Computed values

At the DFT (r2SCAN) level, orthorhombic TiZrN (Imma) shows a volume of 14.5 Å³/atom.
At the DFT (r2SCAN) level, Li2NiN (P-3m1) shows a volume of 10.7 Å³/atom.